tetragonal TiBaO2S in P4/mmm, #123 by DFT-PBEsol → unit cell dimension a 4.085 angstrom, lattice parameter c 4.760 angstrom, ρ 5.211 g/cm^3, average nearest-neighbour interatomic distance 2.279 angstrom
SiO2 in I4/mmm by DFT-r2SCAN → unit cell dimension a 8.941 angstrom, lattice parameter c 5.233 angstrom, ρ 1.908 g/cm^3, average nearest-neighbour interatomic distance 1.603 angstrom, shortest center-to-vertex distance in the Si coordination polyhedron 1.601 angstrom, first-shell Si bond distance (max.) 1.608 angstrom; vs measured: SiO2 (hexagonal): density 2650 kg/m³ (298 K)
rhombohedral InSc3O6 (indium scandium oxide) in R3, #146 by DFT-PBE → unit cell dimension a 5.418 angstrom, lattice parameter c 14.51 angstrom, ρ 4.670 g/cm^3, average nearest-neighbour interatomic distance 2.087 angstrom, shortest center-to-vertex distance in the Sc coordination polyhedron 2.076 angstrom, first-shell Sc bond distance (max.) 2.222 angstrom
monoclinic AuCo2BiO4 (gold cobalt bismuth oxide) in C2/m, #12, (001) plane strained biaxially by -2% by DFT-PBEsol → unit cell dimension a 12.92 angstrom, unit cell dimension b 2.894 angstrom, lattice parameter c 5.025 angstrom, ρ 10.45 g/cm^3, average nearest-neighbour interatomic distance 2.002 angstrom, shortest center-to-vertex distance in the Bi coordination polyhedron 2.301 angstrom